DFT results

Task: estimate the PBEsol+DMFT result for Mn2WSi (Cmmm).
Answer: max. long-lived d moment (PM state) 0.137 Bohr magnetons, largest instantaneous d-shell magnetic moment 1.809 Bohr magnetons and effective mass enhancement 1.255

Q: What does PBEsol+DMFT give for CrAsTe (P213)?
A: The max. long-lived d moment (PM state) is 3.263 Bohr magnetons and the largest instantaneous d-shell magnetic moment is 3.485 Bohr magnetons.